Within HSE06 on r²SCAN geometries, a Zn atom (bonded to 4 O; 3.87 Å from the defect) at an O vacancy (charge +2; the missing O was bonded to 3 In and 1 Zn; nearest metals Zn at 1.7 Å, In at 2.6 Å, In at 2.7 Å, In at 2.8 Å and Zn at 3.2 Å) in a-In-Zn-O (cation ratio In:Zn = 1:3) (remark: such values missed their lab check; a learned potential made the glass; includes a lasting rearrangement of the glass) is found to have a ⁶⁷Zn NQCC (C_Q) of 21.1 MHz.

Within LAK on r²SCAN geometries, a Zn atom (bonded to 4 O; 2.27 Å from the defect) at an O vacancy (charge +2; the missing O was bonded to 1 In, 1 Ga and 1 Zn; nearest metals Zn at 2.3 Å, In at 2.6 Å, Ga at 2.7 Å, Zn at 3.2 Å and In at 3.4 Å) in amorphous InGaZnO4 (remark: such values missed their lab check; a learned potential made the glass) is found to have a ⁶⁷Zn NQCC (C_Q) of 33.5 MHz.

Within r2SCAN, a Zn atom (bonded to 4 O; 2.85 Å from the defect) at interstitial H (charge +1; as a hydroxyl; nearest metals Ga at 2.4 Å, Zn at 2.7 Å, Zn at 2.8 Å, Zn at 2.9 Å and Ga at 3.0 Å) in amorphous indium gallium zinc oxide with an atomic ratio of In:Ga:Zn = 3:1:1 (remark: such values missed their lab check; a learned potential made the glass) is found to have a ⁶⁷Zn NQCC (C_Q) of 28.4 MHz and an EFG asymmetry parameter η of 0.31.

Within r2SCAN, a Zn atom (bonded to 4 O at 1.90 to 2.08 Å) in amorphous indium gallium zinc oxide with an atomic ratio of In:Ga:Zn = 1:1:4 (defect-free, quenched sample 3) (remark: such values missed their lab check; a learned potential made the glass) is found to have a ⁶⁷Zn NQCC (C_Q) of 20.8 MHz and an EFG asymmetry parameter η of 0.86.

Within HSE06 on r²SCAN geometries, a Zn atom (bonded to 4 O; 3.40 Å from the defect) at an O vacancy holding one H (charge +1; as H on metal; the missing O was bonded to 2 Ga and 1 Zn; nearest metals Ga at 1.8 Å, Ga at 2.1 Å, Ga at 3.2 Å, Zn at 3.4 Å and Zn at 3.4 Å) in amorphous indium gallium zinc oxide with an atomic ratio of In:Ga:Zn = 1:1:2 (remark: such values missed their lab check; a learned potential made the glass; includes a lasting rearrangement of the glass) is found to have a ⁶⁷Zn NQCC (C_Q) of -19.5 MHz.

A Zn atom (bonded to 4 O; 3.97 Å from the defect) at an O vacancy holding two H (charge 0; as two H on metals; the missing O was bonded to 4 Zn; nearest metals Zn at 1.7 Å, Zn at 1.8 Å, Zn at 2.8 Å, Zn at 2.9 Å and Zn at 3.7 Å) in a-Ga-Zn-O (cation ratio Ga:Zn = 1:5) was studied in r2SCAN (remark: such values missed their lab check; a learned potential made the glass), where its ⁶⁷Zn NQCC (C_Q) equals 8.4 MHz and its EFG asymmetry parameter η equals 0.55.

Within r2SCAN, a Zn atom (bonded to 4 O and 1 H; to 5 O without the defect; 1.92 Å from the defect) at interstitial H (charge -1; as H on metal; nearest metals Zn at 1.7 Å, Zn at 1.9 Å, In at 2.5 Å, Zn at 2.6 Å and Zn at 2.7 Å) in a-In-Zn-O (cation ratio In:Zn = 1:5) (remark: such values missed their lab check; a learned potential made the glass; usually not the lowest form at this charge) is found to have a ⁶⁷Zn NQCC (C_Q) of 20.4 MHz and an EFG asymmetry parameter η of 0.58.

Within LAK on r²SCAN geometries, a Zn atom (bonded to 4 O at 1.92 to 2.04 Å) in amorphous indium gallium zinc oxide with an atomic ratio of In:Ga:Zn = 1:3:6 (defect-free, quenched sample 1) (remark: such values missed their lab check; a learned potential made the glass) is found to have a ⁶⁷Zn NQCC (C_Q) of 22.1 MHz.

Within r2SCAN, a Zn atom (bonded to 4 O; 2.78 Å from the defect) at an O vacancy (charge 0; the missing O was bonded to 2 Ga and 2 Zn; nearest metals Ga at 1.6 Å, Ga at 1.7 Å, Zn at 2.6 Å, Zn at 2.8 Å and Zn at 3.3 Å) in a-Ga-Zn-O (cation ratio Ga:Zn = 1:2) (remark: such values missed their lab check; a learned potential made the glass; includes a lasting rearrangement of the glass) is found to have a ⁶⁷Zn NQCC (C_Q) of 32.9 MHz and an EFG asymmetry parameter η of 0.17.

A Zn atom (neighbours O at 1.85, 1.87 and 1.91 Å; nearest metal In at 3.01 Å; 2.28 Å from the defect) at an O vacancy (charge +2; the missing O was bonded to 1 In, 1 Ga and 2 Zn; nearest metals Zn at 2.3 Å, Zn at 2.3 Å, Ga at 2.9 Å, Ga at 3.2 Å and In at 3.7 Å) in amorphous indium gallium zinc oxide with an atomic ratio of In:Ga:Zn = 4:2:3 was studied in LAK on r²SCAN geometries (remark: such values missed their lab check; a learned potential made the glass; includes a lasting rearrangement of the glass), where its ⁶⁷Zn NQCC (C_Q) equals 60.5 MHz and its EFG asymmetry parameter η equals 0.20.

A Zn atom (bonded to 4 O; 3.35 Å from the defect) at interstitial H (charge -1; as H on metal; nearest metals Ga at 1.5 Å, Zn at 2.6 Å, Ga at 3.0 Å, Ga at 3.0 Å and Ga at 3.1 Å) in amorphous indium gallium zinc oxide with an atomic ratio of In:Ga:Zn = 1:3:2 was studied in LAK on r²SCAN geometries (remark: such values missed their lab check; a learned potential made the glass; usually not the lowest form at this charge), where its ⁶⁷Zn NQCC (C_Q) equals 21.7 MHz.

A Zn atom (bonded to 4 O; 3.88 Å from the defect) at an O vacancy (charge 0; the missing O was bonded to 1 In, 1 Ga and 2 Zn; nearest metals In at 1.4 Å, Zn at 1.8 Å, Zn at 2.6 Å, Ga at 3.0 Å and Ga at 3.6 Å) in amorphous indium gallium zinc oxide with an atomic ratio of In:Ga:Zn = 3:1:2 was studied in r2SCAN (remark: such values missed their lab check; a learned potential made the glass), where its ⁶⁷Zn NQCC (C_Q) equals -13.9 MHz and its EFG asymmetry parameter η equals 0.89.

A Zn atom (bonded to 4 O at 1.89 to 2.16 Å) in amorphous indium gallium zinc oxide with an atomic ratio of In:Ga:Zn = 2:1:3 (defect-free, quenched sample 1) was studied in r2SCAN (remark: such values missed their lab check; a learned potential made the glass), where its ⁶⁷Zn NQCC (C_Q) equals 33.8 MHz and its EFG asymmetry parameter η equals 0.78.

Within r2SCAN, a Zn atom (bonded to 4 O; 2.71 Å from the defect) at interstitial H (charge -1; as a hydroxyl; nearest metals In at 2.6 Å, Zn at 2.6 Å, In at 2.6 Å, In at 2.6 Å and Zn at 2.7 Å) in amorphous In-Ga-Zn oxide (In:Ga:Zn = 2:1:1) (remark: such values missed their lab check; a learned potential made the glass; it may ionize in a larger cell; metals trap two of the electrons, and in HSE06 such forms are almost never as stable as charge +1) is found to have a ⁶⁷Zn NQCC (C_Q) of 17.8 MHz and an EFG asymmetry parameter η of 0.71.

Within HSE06 on r²SCAN geometries, a Zn atom (neighbours O at 1.92, 1.97, 1.97 and 2.22 Å; nearest metal Zn at 2.59 Å; 3.13 Å from the defect) at interstitial H (charge +1; as a hydroxyl; nearest metals Zn at 2.5 Å, Zn at 2.5 Å, In at 2.7 Å, In at 2.9 Å and Zn at 3.1 Å) in amorphous In-Zn oxide (In:Zn = 1:2) (remark: such values missed their lab check; a learned potential made the glass; includes a lasting rearrangement of the glass) is found to have a ⁶⁷Zn NQCC (C_Q) of 26.5 MHz and an EFG asymmetry parameter η of 0.81.

A Zn atom (bonded to 4 O; to 5 O without the defect; 2.53 Å from the defect) at an O vacancy holding one H (charge +1; as H on metal; the missing O was bonded to 1 In, 1 Ga and 1 Zn; nearest metals Ga at 1.8 Å, In at 2.1 Å, Zn at 2.5 Å, Ga at 2.8 Å and Zn at 3.4 Å) in amorphous indium gallium zinc oxide with an atomic ratio of In:Ga:Zn = 1:2:1 was studied in r2SCAN (remark: such values missed their lab check; a learned potential made the glass), where its ⁶⁷Zn NQCC (C_Q) equals -29.2 MHz and its EFG asymmetry parameter η equals 0.64.